[DFT (r2SCAN)] LuRu3C [No. 65], neutral Lu antisite on the Ru site (Lu_Ru) (site 1 of 2), under +2.4% of biaxial strain in the (110) plane (on the ordered crystal's own axes), 30-atom cell: electronic density of states near the Fermi level (within about 0.4 eV) = 0.612 states/eV per atom
[DFT (PBE)] BiSb3Se2Te4(010) [No. 8], 8.4 Å film: E_vac − E_CBM = 4.12 eV